According to DFT (PBEsol), Mo-site Sb in trigonal MoP (space group P3m1, no. 156) (1-in-18 replacement) has a density of states within about 0.4 eV of the Fermi level of 0.414 states/eV per atom.
At the r2SCAN meta-GGA level, orthorhombic PdNi$_{3}$B$_{2}$ (space group Fmm2, no. 42) shows a density of states within about 0.4 eV of the Fermi level of 0.566 states/eV per atom.
At the v2-sregTM level, tetragonal La$_{4}$BiTe$_{7}$ (space group P$\bar{4}$m2, no. 115) (remark: doubtful) shows a density of states within about 0.4 eV of the Fermi level of 0.201 states/eV per atom.
According to r2SCAN+rVV10, PdGeSe3 (space group C2/m) has a volume of 24.5 Å³/atom.
According to DFT-LDA, TiNi3Si8 (space group R-3m) has a density of states within about 0.4 eV of the Fermi level of 0.402 states/eV per atom.
According to HSE12, tetragonal LuGe$_{2}$TaO$_{8}$ (space group I$\bar{4}$, no. 82) has a calculated widest gap near the Fermi level of 5.705 eV and a calculated gap between filled and empty levels of 5.705 eV.
At the SevenNet-l3i5 (machine-learned potential) level, orthorhombic CsRbKCdF$_{5}$ (space group Imm2, no. 44) shows a volume of 21.4 Å³/atom.
At the MACE-MPA-0 (machine-learned potential) level, a (010) slab of monoclinic Pb$_{6}$Se$_{5}$ (space group C2/m, no. 12) (12.6 Å slab) shows a surface energy of 0.26 J/m2.